{"compound": "CoCuAg₈", "space_group": "Cmmm, orthorhombic", "system": "on the lattice of CoCuPt8", "method": "HSEsol", "computed E_g [eV]": 0.00}
{"compound": "Ba₆Sr₂MgCa₃", "space_group": "Imm2, orthorhombic", "system": "-0.75% uniaxial strain along [100]", "method": "DFT (LDA)", "computed E_g [eV]": 0.00}